Simulation summary

With r2SCAN meta-GGA, we obtain for K2NiAs2 (potassium nickel arsenide) (Cmcm) a calculated density of 3.61 g/cm³, an energy relative to competing phases of -26 meV atom⁻¹ and a crystal binding energy relative to isolated atoms of 2.95 eV atom⁻¹. With r2SCAN+D4, we obtain for AlOCl (Pmmn) a calculated density of 2.93 g/cm³ and an energy relative to competing phases of 6 meV atom⁻¹. In the lab, it shows a density of 2.6 g/cm³ (powder, X-ray density, X-ray diffraction). Calculations on V3Cr2C2H4 (I4/mmm) (no spin) with GGA-PBE yield a calculated density of 5.57 g/cm³, a crystal binding energy relative to isolated atoms of 4.69 eV atom⁻¹ and a density of states at the Fermi energy of 0.66 per eV per atom. With DFT-LDA, we obtain for KOs2O6 (potassium osmium oxide) (P-31m) a calculated density of 6.63 g/cm³ and a density of states at the Fermi energy of 0.54 per eV per atom. With r2SCAN meta-GGA, we obtain for TlNpO3 (Pm-3m) a calculated density of 10.16 g/cm³, an energy relative to competing phases of 62 meV atom⁻¹ and a crystal binding energy relative to isolated atoms of 5.53 eV atom⁻¹. Calculations on CsFeCl4 (cesium iron chloride) (I41/a) with GGA-PBE yield a calculated density of 2.48 g/cm³, an energy relative to competing phases of 12 meV atom⁻¹ and a crystal binding energy relative to isolated atoms of 3.21 eV atom⁻¹. Measurements on CsFeCl4 (BaSO4 type, Pnma) find a density of 2.74 g/cm³ (single crystal). With r2SCAN meta-GGA, we obtain for NaAgCu2Se2 (sodium silver copper selenide) (P4/nmm) a calculated density of 6.41 g/cm³, an energy relative to competing phases of 66 meV atom⁻¹ and a crystal binding energy relative to isolated atoms of 3.21 eV atom⁻¹. With r2SCAN meta-GGA, we obtain for intermetallic Sc2Mn3Fe (Cmcm) a calculated density of 5.38 g/cm³, an energy relative to competing phases of 70 meV atom⁻¹, a crystal binding energy relative to isolated atoms of 3.81 eV atom⁻¹ and a density of states at the Fermi energy of 0.53 per eV per atom. With r2SCAN+rVV10, we obtain for YAgS2 (yttrium silver sulfide) (R-3m) a calculated density of 5.13 g/cm³, an energy relative to competing phases of 29 meV atom⁻¹ and a crystal binding energy relative to isolated atoms of 4.96 eV atom⁻¹. With r2SCAN meta-GGA, we obtain for BaSnTeO6 (P312) a calculated density of 5.56 g/cm³ and a crystal binding energy relative to isolated atoms of 4.69 eV atom⁻¹. With r2SCAN+U, we obtain for Ni9O10 (nickel oxide) (P-1) a calculated density of 6.39 g/cm³ and a density of states at the Fermi energy of 0.11 per eV per atom. With r2SCAN meta-GGA, we obtain for Na2CdH4 (sodium cadmium hydride) (Fd-3m) a calculated density of 2.89 g/cm³, an energy relative to competing phases of 44 meV atom⁻¹ and a crystal binding energy relative to isolated atoms of 1.92 eV atom⁻¹.